DFT results

crystal & system & method & remark & result \\
\hline
gaseous AlMe2(CO) & name: carbonyldimethylaluminium & ωB97M-V//ωB97X-D3(BJ) & not checked against measurements & adiabatic IP 6.14 eV \\
gaseous IrO2Cl2 & name: dichlorodioxoiridium & CCSD(T)//ωB97X-D3(BJ) & not checked against measurements & adiabatic IP 9.69 eV; vertical electron affinity 2.84 eV; adiabatic electron affinity EA_ad 4.67 eV; anion VDE 5.60 eV \\
gaseous AlCl2(NHMe) & name: dichloro(methylamido)aluminium & ωB97M-V//ωB97X-D3(BJ) & not checked against measurements & adiabatic IP 8.98 eV; adiabatic electron affinity EA_ad 0.53 eV; anion VDE 1.65 eV \\
gaseous CHF2CF2CHF2 & name: 1,1,2,2,3,3-hexafluoropropane & r2SCAN-D4//ωB97X-D3(BJ) & - & adiabatic IP 11.01 eV \\
gaseous HfCpF & name: (cyclopentadienyl)fluorohafnium & B2GP-PLYP-D3(BJ)//ωB97X-D3(BJ) & not checked against measurements & adiabatic IP 6.44 eV; vertical electron affinity 0.59 eV; adiabatic electron affinity EA_ad 0.62 eV; anion VDE 0.65 eV \\
gaseous CH3NCCHC(CH3)NCH3 & - & ωB97M-V//ωB97X-D3(BJ) & not checked against measurements & adiabatic IP 7.27 eV \\
gaseous YCl3(C2H4) & name: trichloro(ethylene)yttrium & r2SCAN-D4//ωB97X-D3(BJ) & not checked against measurements; DFT may falsely share the charge between the ion's pieces & AIE (cation is a loosely bound fragment complex) 9.70 eV \\
gaseous HfCp & name: (cyclopentadienyl)hafnium & r2SCAN-D4//ωB97X-D3(BJ) & not checked against measurements; a ground state's spin is unsure & adiabatic IP 5.90 eV \\
gaseous CoCl2(PMe3) & name: dichloro(trimethylphosphine)cobalt & ωB97M-V//ωB97X-D3(BJ) & not checked against measurements & adiabatic IP 8.20 eV; vertical electron affinity 1.48 eV; adiabatic electron affinity EA_ad 1.75 eV; anion VDE 2.05 eV \\
gaseous MoO3 & name: molybdenum trioxide & PBE0-D3(BJ)//ωB97X-D3(BJ) & - & adiabatic IP 10.93 eV \\
gaseous FeCp(SiH3)(CO) & name: carbonyl(cyclopentadienyl)(silyl)iron & r2SCAN-D4//ωB97X-D3(BJ) & not checked against measurements; a ground state's spin is unsure & AIE (cation rearranges) 6.76 eV \\
gaseous CHF2OCH3 & name: difluoromethyl methyl ether & r2SCAN-D4//ωB97X-D3(BJ) & - & adiabatic IP 10.67 eV \\
gaseous (CH3)3COCO & - & ωB97M-V//ωB97X-D3(BJ) & not checked against measurements & AIE (cation is a loosely bound fragment complex) 5.61 eV \\
gaseous RhF3 & name: rhodium trifluoride & PBE0-D3(BJ)//ωB97X-D3(BJ) & not checked against measurements; a ground state's spin is unsure & adiabatic IP 11.52 eV; adiabatic electron affinity EA_ad 3.38 eV; anion VDE 3.82 eV \\
gaseous LaBr3 & name: lanthanum tribromide & B2GP-PLYP-D3(BJ)//ωB97X-D3(BJ) & not checked against measurements & adiabatic IP 9.44 eV; vertical electron affinity 1.52 eV; adiabatic electron affinity EA_ad 1.65 eV; anion VDE 1.73 eV \\
gaseous CoCp(CO)(PH3) & name: carbonyl(cyclopentadienyl)(phosphine)cobalt & B2GP-PLYP-D3(BJ)//ωB97X-D3(BJ) & not checked against measurements; the double hybrid and the other functionals disagree & adiabatic IP 7.34 eV; adiabatic electron affinity EA_ad -0.92 eV \\
gaseous WO(NMe2) & name: (dimethylamido)oxotungsten & ωB97M-V//ωB97X-D3(BJ) & not checked against measurements; a ground state's spin is unsure; spin-contaminated & adiabatic IP 7.19 eV \\
gaseous C9H13 (SMILES CC1=C(C)C(C)=C(C)[CH]1) & - & ωB97M-V//ωB97X-D3(BJ) & not checked against measurements; a ground state's spin is unsure & adiabatic IP 7.14 eV \\
gaseous AlH2(NH2) & name: amidodihydridoaluminium & PBE0-D3(BJ)//ωB97X-D3(BJ) & not checked against measurements & adiabatic IP 9.35 eV \\
gaseous CoOF2 & name: difluorooxocobalt & CCSD(T)//ωB97X-D3(BJ) & not checked against measurements; a large triples correction; lacks the spin-orbit correction & adiabatic IP 12.28 eV \\
gaseous PdF4 & name: palladium tetrafluoride & CCSD(T)//ωB97X-D3(BJ) & not checked against measurements; a ground state's spin is unsure & AIE (cation is a loosely bound fragment complex) 13.17 eV \\
gaseous GaH2Br & name: bromodihydridogallium & ωB97M-V//ωB97X-D3(BJ) & not checked against measurements & adiabatic IP 10.08 eV; vertical electron affinity 0.22 eV; adiabatic electron affinity EA_ad 0.80 eV; anion VDE 1.77 eV \\
gaseous GeH3I & name: iodogermane & PBE0-D3(BJ)//ωB97X-D3(BJ) & not checked against measurements & adiabatic IP 9.26 eV; adiabatic electron affinity EA_ad 0.74 eV \\
gaseous O2CH & name: the neutral radical of the formato ligand & ωB97M-V//ωB97X-D3(BJ) & not checked against measurements & AIE (cation rearranges) 7.45 eV; vertical electron affinity 3.21 eV; anion VDE 3.79 eV \\
gaseous AlH3 & name: aluminium trihydride & r2SCAN-D4//ωB97X-D3(BJ) & - & adiabatic IP 10.17 eV \\
gaseous CF2CFOCF2CF2 & - & ωB97M-V//ωB97X-D3(BJ) & not checked against measurements & AIE (cation rearranges) 8.00 eV \\
gaseous SiHI2 & name: diiodosilyl radical & CCSD(T)//ωB97X-D3(BJ) & - & adiabatic IP 7.34 eV \\
gaseous B(SiMe3)Cl & name: chloro(trimethylsilyl)boron & ωB97M-V//ωB97X-D3(BJ) & not checked against measurements & adiabatic IP 6.16 eV \\
gaseous AlF(NH2)2 & name: diamidofluoroaluminium & B2GP-PLYP-D3(BJ)//ωB97X-D3(BJ) & not checked against measurements & adiabatic IP 9.51 eV \\
gaseous CClI3 & name: chlorotriiodomethane & PBE0-D3(BJ)//ωB97X-D3(BJ) & not checked against measurements & AIE (cation rearranges) 8.88 eV; vertical electron affinity 1.49 eV; adiabatic electron affinity EA_ad 2.05 eV; anion VDE 2.77 eV \\
gaseous NF3 & name: nitrogen trifluoride & r2SCAN-D4//ωB97X-D3(BJ) & not checked against measurements & adiabatic IP 12.22 eV; EA_ad (anion greatly elongated) 1.49 eV; vertical detachment energy (VDE) of the highly stretched anion 3.29 eV \\
gaseous MgI2 & name: magnesium diiodide & CCSD(T)//ωB97X-D3(BJ) & not checked against measurements & adiabatic IP 9.67 eV; vertical electron affinity 0.54 eV; adiabatic electron affinity EA_ad 1.30 eV; anion VDE 1.97 eV \\